Crystal, Space group, System, Method, Remark, Result
SnMgO2, Pm, "neutral Mg monovacancy (V_Mg) (site 2 of 3), 24-atom cell, from the pure elements", rev-vdW-DF2, -, defect formation enthalpy ΔH_f 4.62 eV
InZnNiSb, P3m1, -, DFT-PBE, -, unit-cell parameter a 4.233 angstrom; lattice parameter c 5.073 angstrom; theoretical density 7.609 g/cm3; average nearest-neighbor distance ⟨d_NN⟩ 2.596 angstrom; smallest interatomic separation 2.533 angstrom
RuWO4, P-42_1m, "neutral O monovacancy (V_O) (next to 2 Ru and 1 W), 24-atom cell, from the pure elements", vdW-DF2, doubtful: it includes the strain energy of another functional's geometry, defect formation enthalpy ΔH_f 3.32 eV
FeNiTlTeS, C2221, -, DFT-PBEsol, not the ground state, average nearest-neighbor distance around Te (CN = 4) 2.527 angstrom